DFT results

2H-tungsten disulfide, W vacancy paired with a W vacancy, 2H phase, at the experimental lattice parameters, q = 0 | r²SCAN (remark: such values missed their lab check, which had only other elements) | initial-state S 2p binding-energy shift from the perfect crystal (one atom 0.9 Å from the defect's centre) 1.55 eV | initial-state S 2p binding-energy shift from the perfect crystal (one atom 1.8 Å from the defect's centre) 0.67 eV | initial-state W 4f binding-energy shift from the perfect crystal (one atom 2.5 Å from the defect's centre) 0.48 eV | initial-state S 2p binding-energy shift from the perfect crystal (one atom 2.8 Å from the defect's centre) -0.77 eV | initial-state S 2p binding-energy shift from the perfect crystal (one atom 3.0 Å from the defect's centre) -0.92 eV | initial-state S 2p binding-energy shift from the perfect crystal (one atom 3.3 Å from the defect's centre) -0.41 eV
molybdenite (molybdenum disulfide) (#194), Ta substituting for Mo, 2H phase, at the experimental lattice parameters, q = -1 | r²SCAN (remark: such values missed their lab check, which had only other elements) | initial-state S 2p binding-energy shift from the perfect crystal (mean over 6 atoms 2.4 Å from the defect's centre) -0.70 eV | initial-state Mo 3d binding-energy shift from the perfect crystal (mean over 6 atoms 3.2 Å from the defect's centre) -0.50 eV | initial-state S 2p binding-energy shift from the perfect crystal (mean over 3 atoms 4.0 Å from the defect's centre) -0.39 eV